Simulation summary

Within PBEsol, a Mo atom occupying an Al lattice site in aluminium nitride (AlN) (q = -1, spin state 2S = 4) (remark: rough, as an atom is too loosely held to be harmonic; rough, as its distortion may be an artifact of one k-point) is found to have a stretching force constant between Mo and N (the nearest N) of 9.3 eV/Å², a stretching force constant between Mo and N (the 2nd nearest N) of 7.7 eV/Å², a stretching force constant between Mo and N (the 3rd nearest N) of 10.5 eV/Å² and a stretching force constant between Mo and N (the 4th nearest N) of 5.7 eV/Å².